DFT results

- Li2Si3O7 (Pbcm): r2SCAN shifted to the HSE06 gap refractive index extrapolated to infinite wavelength 1.52, ε_inf 2.31, n(589 nm) 1.53, birefringence in the long-wavelength limit 0.000, Δn at 589 nm 0.000, Vd 84
- FeCo4Ni4 (#139): DFT-r2SCAN magnetic moment on the iron atom 2.97 Bohr magnetons, magnetic moment on the cobalt atom 1.95 Bohr magnetons, magnetic moment on the nickel atom 0.71 Bohr magnetons
- ordered K0.5Na1.5CuAs (#6): DFT-r2SCAN electron effective mass along the b axis 0.15 m_0, electron effective mass at 2° from the normal to the ab plane 0.37 m_0, effective mass mn* for electrons 2° away from the a axis 0.71 m_0
- Sr2PtAl (#38): DFT-r2SCAN ε2 at 0.5 eV excluding the intraband (Drude) term 59, ε2 at 0.75 eV excluding the intraband (Drude) term 37, ε2 at 1 eV excluding the intraband (Drude) term 19, ε2 at 1.25 eV excluding the intraband (Drude) term 16, ε2 at 1.5 eV excluding the intraband (Drude) term 17, ε2 at 2 eV excluding the intraband (Drude) term 8.7
- ordered Sr0.5Ca0.5FeAsF (#99): DFT-r2SCAN Vzz at the Sr nucleus -1.04 ×10²¹ V/m², Sr quadrupolar asymmetry parameter ηQ 0.25, Sr NQCC (absolute value) 7.67 MHz, position of the highest-frequency peak in the strontium NQR spectrum 1.27 MHz, Vzz at the Ca nucleus 0.88 ×10²¹ V/m², Ca quadrupolar asymmetry parameter ηQ 0.16
- MoMnAl2 (#99): DFT-r2SCAN occupation n_4d per Mo atom 5.4, barycentre of the filled part of the Mo 4d band referenced to the Fermi energy -2.67 eV, occupation n_3d per Mn atom 6.0, barycentre of the filled part of the Mn 3d band referenced to the Fermi energy -1.94 eV, occupation n_3p per Al atom 2.2, barycentre of the filled part of the Al 3p band referenced to the Fermi energy -4.04 eV
- Cs3ScAs2 (#72): r2SCAN+rVV10 nearest-neighbour bond length d(Sc–As) 2.69 Å, dNN(Cs–Cs) 3.56 Å, nearest-neighbour bond length d(Cs–As) 3.59 Å
- MnCrTeO6 (#15): r2SCAN+U E above hull 78 meV atom⁻¹, density 5.69 g/cm³, heat of formation with spin-orbit effects included -1.699 eV atom⁻¹
- Li4Dy3HoTe8 (R-3m): DFT-HSE06 (remark: 4f levels left out) theoretical E_gap with SO coupling 1.24 eV
- Na2CdMoF8 (#12): r2SCAN+U shifted to the HSE06 gap n (λ = 589 nm, E at 19° to a) 1.49, n at 589 nm along the indicatrix axis 20° from the crystallographic c axis 1.54, refractive index at 589 nm for light polarized along b 1.56
- Rb2CuCr4O14·2H2O (#2): DFT-r2SCAN single-crystal elastic constant C11 23.2 GPa, single-crystal elastic constant C12 16.0 GPa, single-crystal elastic constant C13 12.5 GPa, single-crystal elastic constant C22 29.3 GPa, single-crystal elastic constant C23 13.8 GPa, single-crystal elastic constant C33 53.2 GPa
- CaYbNBr (#160): DFT-r2SCAN volume per atom 19.9 Å^3/atom